{"formula": "vacancy-compensated, anion-doped Pca2₁ ZrO2 with N on 6.25% of anion sites and 3.12% of O sites empty", "case": "stress-free, Zr32O58N4 cell, single domain, axis 1 the long one and 3 along the polarization as counted from fluorite", "xc": "r2SCAN+rVV10", "remark": "not checked against measurements; the polar phase is strongly distorted; a more distorted form of the stress-free polar phase is lower", "elastic constant C11 [GPa]": 360, "elastic constant C22 [GPa]": 419, "elastic constant C33 [GPa]": 412, "elastic constant C23 [GPa]": 140, "elastic constant C13 [GPa]": 111, "elastic constant C12 [GPa]": 142}